Computed values

rhombohedral CdPbTe2 [R-3m] was studied in DFT-PBEsol, where its shear modulus (VRH average) equals 18.90 GPa, its Hill Young's modulus EH equals 50.40 GPa, its elastic stiffness constant C11 equals 73.76 GPa, its elastic stiffness constant C12 equals 38.88 GPa, its elastic stiffness constant C13 equals 39.60 GPa and its elastic stiffness constant C33 equals 69.69 GPa.

Within DFT-PBEsol, Al2Ga2Sb3Bi [Pmm2] is found to have a shear modulus (VRH average) of 26.24 GPa, a Hill Young's modulus EH of 66.80 GPa, a max. Γ phonon freq. (computed cell) of 314.8 cm-1, a ΔH_mix relative to Ga4Sb3Bi (Pmm2) and Al4Sb3Bi (Pmm2) of 5.157 meV atom⁻¹, a polycrystalline Poisson's ratio ν (Hill average) of 0.273 and a polycrystalline longitudinal sound velocity of 3.953 km/s.